Simulation summary

diamond cubic Si [Fd-3m], N on Si's site next to interstitial N, charge 0, C2 symmetry
functional: RPBE at r²SCAN's lattice
average distance between the other of the two defect N atoms and its 3 neighbouring Si atoms in a supercell of 64 lattice sites sampled at a single k-point: 1.809 Å
mean N–Si distance (one N of the defect pair to 3 Si neighbours, 64-site cell, 1 k-point): 1.809 Å